Computed values

Q: What does r2SCAN give for double perovskite EuSr2SbO6?
A: The magnetization M is 0.60 Bohr magnetons per atom.

Q: What does r2SCAN and r2SCAN+rVV10 give for Na2PtO6H6 (P-3)?
A: The εs is 5.9.